Simulation summary

formula, symmetry, system, functional, remark, relative energy (reference: run with ferromagnetic initial moments) [meV per Co atom]
ordered Ta0.5Nb0.5Co2, #166, spins alternating (11-20) planes, LDA, doubtful: it includes the strain energy of another functional's geometry, 0.01